ThCr2Si2-type Ni2BaAs2
functional: DFT (r2SCAN)
rigidity modulus: 28.8 GPa
Young's modulus E: 76.0 GPa
ν: 0.32
theoretical density: 6.70 g/cm³
bulk modulus B: 70.3 GPa
universal elastic anisotropy (AU): 1.2

orthorhombic PdNi2Y2 (Immm, orthorhombic)
functional: DFT (r2SCAN)
rigidity modulus: 23.2 GPa
Young's modulus E: 64.9 GPa
ν: 0.40
theoretical density: 7.26 g/cm³
bulk modulus B: 104 GPa
universal elastic anisotropy (AU): 2.0

monoclinic CuAgF3 (C2/m, monoclinic)
functional: DFT (r2SCAN)
rigidity modulus: 14.1 GPa
Young's modulus E: 39.1 GPa
ν: 0.38
theoretical density: 5.90 g/cm³
bulk modulus B: 26.9 GPa
universal elastic anisotropy (AU): 11

orthorhombic titanium (Fmmm, orthorhombic)
functional: DFT (r2SCAN)
rigidity modulus: 24.5 GPa
Young's modulus E: 67.7 GPa
ν: 0.38
theoretical density: 4.51 g/cm³
bulk modulus B: 89.6 GPa
universal elastic anisotropy (AU): 10
observed: Ti (P63/mmc): Young's modulus 110 GPa (annealed), bulk modulus 104 GPa (293 K); Ti (alpha, hcp, P63/mmc): Poisson's ratio 0.33 (commercially pure); Ti (hex, P63/mmc): density 4.51 g/cm³; Ti (α (hcp), P63/mmc): shear modulus 42 GPa (polycrystal, 298 K)

orthorhombic Cu4La3Ge4 (Immm, orthorhombic)
functional: DFT (r2SCAN)
rigidity modulus: 53.4 GPa
Young's modulus E: 134 GPa
ν: 0.25
theoretical density: 7.18 g/cm³
bulk modulus B: 90.6 GPa
universal elastic anisotropy (AU): 0.08

tetragonal Ga3InAu4Ca2 (P-4m2, tetragonal)
functional: DFT (r2SCAN)
rigidity modulus: 20.3 GPa
Young's modulus E: 56.3 GPa
ν: 0.38
theoretical density: 9.39 g/cm³
bulk modulus B: 79.5 GPa
universal elastic anisotropy (AU): 0.34

YWN2 (Pnma)
functional: DFT (r2SCAN)
rigidity modulus: 160 GPa
Young's modulus E: 393 GPa
ν: 0.23
theoretical density: 10.4 g/cm³
bulk modulus B: 242 GPa
universal elastic anisotropy (AU): 0.17

cubic Sn12Au4Ca (Im-3, cubic)
functional: DFT (r2SCAN)
rigidity modulus: 19.3 GPa
Young's modulus E: 52.9 GPa
ν: 0.37
theoretical density: 8.39 g/cm³
bulk modulus B: 68.5 GPa
universal elastic anisotropy (AU): 0.22

Ca2MnTe3 (Cmcm)
functional: r²SCAN+rVV10
rigidity modulus: 12.0 GPa
Young's modulus E: 31.8 GPa
ν: 0.33
theoretical density: 4.69 g/cm³
bulk modulus B: 30.2 GPa
universal elastic anisotropy (AU): 7.7

cubic Sc2Fe2O7 (Fd-3m, cubic)
functional: r²SCAN+U
rigidity modulus: 71.5 GPa
Young's modulus E: 192 GPa
ν: 0.34
theoretical density: 4.58 g/cm³
bulk modulus B: 205 GPa
universal elastic anisotropy (AU): 0.91

triclinic C20H28Ag2N4O10S2 (P-1, triclinic)
functional: r²SCAN+rVV10
rigidity modulus: 6.0 GPa
Young's modulus E: 16.1 GPa
ν: 0.34
theoretical density: 2.02 g/cm³
bulk modulus B: 15.1 GPa
universal elastic anisotropy (AU): 2.1

K3Al2(PO4)3 (Pna21)
functional: DFT (r2SCAN)
rigidity modulus: 21.7 GPa
Young's modulus E: 53.8 GPa
ν: 0.24
theoretical density: 2.44 g/cm³
bulk modulus B: 33.0 GPa
universal elastic anisotropy (AU): 0.41